First-principles data

Q: What does DFT-r2SCAN give for Sr2NiH5 (I4mm) (remark: doubtful: a missing or small moment may come from starting with too little spin, or none)?
A: The density of states within about 0.4 eV of the Fermi level is 0.240 states/eV per atom.

Q: What does r2SCAN+D3(BJ)-ATM+SOC give for a neutral Ta vacancy defect (site 2 of 5) in Zr3Ta5C8 (Cm) (48-atom cell)?
A: The density of states within about 0.4 eV of the Fermi level is 0.236 states/eV per atom.

Task: estimate the DFT-HSE06 result for HfOsP (P31m).
Answer: density of states within about 0.4 eV of the Fermi level 0.338 states/eV per atom

Task: estimate the v2-sregTM result for Zr2NbPt9 (P4/mmm) (remark: doubtful: the average over energy may be far from the value at the Fermi level itself, and can even change the other way).
Answer: density of states within about 0.4 eV of the Fermi level 0.691 states/eV per atom

Q: What does vdW-DF-cx give for InGaNAs (Pmm2)?
A: The density of states within about 0.4 eV of the Fermi level is 0.173 states/eV per atom.

Task: estimate the DFT (LDA) result for La2FeCoGe4 (Pm).
Answer: density of states within about 0.4 eV of the Fermi level 0.897 states/eV per atom and largest spin moment on one atom 0.000 μB

Task: estimate the DFT-PBEsol result for AgCu5 (P4/mmm).
Answer: density of states within about 0.4 eV of the Fermi level 0.306 states/eV per atom, shear modulus (Hill average) 46.55 GPa, Young's modulus (Hill average) 127.0 GPa, elastic constant C11 220.3 GPa, elastic constant C12 101.1 GPa and elastic constant C13 147.3 GPa

Task: estimate the DFT-r2SCAN result for In2GeO (Fdd2) (remark: doubtful: the average over energy may be far from the value at the Fermi level itself, and can even change the other way).
Answer: density of states within about 0.4 eV of the Fermi level 0.124 states/eV per atom

Task: estimate the DFT (LDA) result for a neutral Cr vacancy defect in MoCr4 (I4/m) (25-atom cell) (remark: doubtful: the average over energy may be far from the value at the Fermi level itself, and can even change the other way).
Answer: density of states within about 0.4 eV of the Fermi level 0.830 states/eV per atom

Task: estimate the DFT-PBEsol result for V5Mn6Si (Cmmm).
Answer: density of states within about 0.4 eV of the Fermi level 0.613 states/eV per atom, spin polarisation near the Fermi level -11.40 %, shear modulus (Hill average) 127.0 GPa, Young's modulus (Hill average) 327.6 GPa, largest spin moment on one atom 0.212 μB and Poisson's ratio (Hill average) 0.290

Q: What does r2SCAN+D3(BJ)-ATM give for substitutional In on the Ag site (site 3 of 3) in CaAg6Al6 (C2/m) (1 in 12)?
A: The density of states within about 0.4 eV of the Fermi level is 0.275 states/eV per atom.

Q: What does DFT-r2SCAN give for substitutional Fe on the Ni site (site 2 of 3) in WNi7 (P-6m2) (1 in 21)?
A: The density of states within about 0.4 eV of the Fermi level is 1.068 states/eV per atom, the spin polarisation near the Fermi level is -23.56 %, the net spin moment of the cell is 4.806 μB and the largest spin moment on one atom is 2.646 μB.

Q: What does r2SCAN+D3(BJ) give for La5Ag4Zn (P4/mmm)?
A: The density of states within about 0.4 eV of the Fermi level is 0.951 states/eV per atom.

Task: estimate the DFT-r2SCAN result for Fe3Pt5 (C2/c).
Answer: density of states within about 0.4 eV of the Fermi level 0.571 states/eV per atom, spin polarisation near the Fermi level -45.88 % and largest spin moment on one atom 3.410 μB

Task: estimate the DFT-r2SCAN result for Fe substituting for Co (next to 4 Co and 8 Pt) in Co5Pt3Pd2 (P4/mmm) (10% Fe).
Answer: density of states within about 0.4 eV of the Fermi level 0.782 states/eV per atom, spin polarisation near the Fermi level -63.59 %, net spin moment of the cell 24.84 μB and largest spin moment on one atom 3.286 μB

Q: What does DFT-r2SCAN give for Mg8LaZn4 (I4/mmm) (remark: doubtful)?
A: The density of states within about 0.4 eV of the Fermi level is 0.324 states/eV per atom.

Task: estimate the DFT-PBEsol result for Ir substituting for Ru in Sc4RuPd3 (P4/mmm) (1 in 4).
Answer: density of states within about 0.4 eV of the Fermi level 0.561 states/eV per atom

Q: What does DFT-r2SCAN give for ordered AgSnSi0.5Ge1.5Te4 (C2/m)?
A: The density of states within about 0.4 eV of the Fermi level is 0.374 states/eV per atom and the energy of mixing from AgSnGe2Te4 and AgSnSi2Te4 in the P2/m structure is 1.032 meV/atom.

Q: What does BEEF-vdW give for a neutral Fe vacancy (next to 8 Fe) in Fe5Al3 (Im-3m) (32-atom cell)?
A: The density of states within about 0.4 eV of the Fermi level is 0.944 states/eV per atom, the spin polarisation near the Fermi level is -29.91 %, the net spin moment of the cell is 28.52 μB and the largest spin moment on one atom is 2.514 μB.

Task: estimate the HISS result for Sb substituting for Ge (8-fold site) in La2ScRh4Ge3 (C222) (1 in 9).
Answer: density of states within about 0.4 eV of the Fermi level 0.386 states/eV per atom

Task: estimate the DFT-HSE06 result for substitutional Ru on the Rh site in LuRh2 Laves phase (1 in 16).
Answer: density of states within about 0.4 eV of the Fermi level 0.518 states/eV per atom

Task: estimate the vdW-DF2 result for a neutral Te vacancy defect (site 2 of 2) in In5Te6 (C2/m) (33-atom cell).
Answer: density of states within about 0.4 eV of the Fermi level 0.308 states/eV per atom

Task: estimate the DFT-r2SCAN result for Sn2AgAu3In2Bi2 (P3m1).
Answer: density of states within about 0.4 eV of the Fermi level 0.384 states/eV per atom

Q: What does DFT-PBEsol give for substitutional Cr on the Cu site (4-fold site) in mcbirneyite (Cu3V2O8) (1 in 6) (remark: doubtful: the moment doesn't fit the electron count, so bands are partly filled on this k-mesh)?
A: The density of states within about 0.4 eV of the Fermi level is 0.383 states/eV per atom, the spin polarisation near the Fermi level is 28.47 %, the net spin moment of the cell is 3.71 μB and the largest spin moment on one atom is 2.341 μB.

Task: estimate the r2SCAN+SOC result for substitutional Ta on the Ti site in TiPtCu4 (F-43m) (1 in 4).
Answer: density of states within about 0.4 eV of the Fermi level 0.449 states/eV per atom

Task: estimate the DFT-r2SCAN result for Ti3CuAl2 (P2/m).
Answer: density of states within about 0.4 eV of the Fermi level 0.906 states/eV per atom

Task: estimate the DFT-r2SCAN result for LaNiCuGa (R3m).
Answer: density of states within about 0.4 eV of the Fermi level 0.680 states/eV per atom

Task: estimate the BEEF-vdW result for Nb5Si2P (Fmmm).
Answer: density of states within about 0.4 eV of the Fermi level 0.529 states/eV per atom

Task: estimate the DFT-HSE06 result for substitutional Sn on the Si site in ScHf2Si2 (P4/mbm) (1 in 12).
Answer: density of states within about 0.4 eV of the Fermi level 0.596 states/eV per atom

Task: estimate the WC result for neutral Nb on the Sn site in K2NbSnO6 (Fm-3m) (40-atom cell).
Answer: density of states within about 0.4 eV of the Fermi level 0.422 states/eV per atom

Q: What does DFT-HSE06 give for ordered YTe0.5S0.5 (R3m) (remark: doubtful: the average over energy may be far from the value at the Fermi level itself, and can even change the other way)?
A: The density of states within about 0.4 eV of the Fermi level is 0.245 states/eV per atom.

Task: estimate the mTASK result for a neutral interstitial H atom in Pd4GeSe8 (R-3m) (26-atom cell).
Answer: density of states within about 0.4 eV of the Fermi level 0.397 states/eV per atom